Calculated properties

1. TaFe2B2 (I4/mmm), (112) surface: DFT-r2SCAN workfunction 4.82 eV
2. thallium zinc tin telluride Tl2ZnSnTe4 (I-42m): the study of doping limits (r2SCAN, against HSE06's band edges) n-type doping limit below the conduction band minimum 0.23 eV